Simulation summary

Calculations on a surface Si atom (bonded to 4 Ti and 2 Si, and to 2 C and Co of the adsorbate; level with the adsorbate-free surface's top heavy atom) beside intact adsorbed dicobalt hexacarbonyl tert-butylacetylene on bare (001) surface of C54-TiSi2 (coverage 0.64 per nm²) with r²SCAN+rVV10 (remark: the thin slab distorts; the surface is metastable, as it has a lower form; partly dissociated, with a bond stretched by over 18%) yield a shortest bond length Si-Ti of 2.58 Å, a longest bond length Si-Ti of 2.90 Å, a shortest bond length Si-Si of 2.60 Å, a longest bond length Si-Si of 2.61 Å, a shortest bond length Si-C (to the adsorbate) of 2.12 Å and a longest bond length Si-C (to the adsorbate) of 2.18 Å.